Calculated properties

| compound | space group | case | functional | remark | electronic density of states near the Fermi level (within about 0.2 eV) [states/eV per atom] |
|---|---|---|---|---|---|
| CuO₂Sn | No. 99 | 2D form, 1 ML | rVV10 | doubtful | 0.245 |
| AuPdSn₂ | No. 164 | (112̄0) surface plane, 4.2 Å thick film | GGA-PBE | doubtful | 0.387 |